Within vdW-DF-C09, the Ga_Ge⁰ defect in CaRh₃GaGe (P6̄m2) (36-atom supercell) is found to have a DOS near EF (about ±0.4 eV) of 0.498 states/eV per atom.
Cu₅O₈ (F4̄3m) was studied in PBEsol+SOC, where its DOS near EF (about ±0.4 eV) equals 0.766 states/eV per atom, its maximum atom-resolved spin moment equals 0.498 μ_B and its largest magnitude of the atomic orbital moment μL equals 0.040 μ_B.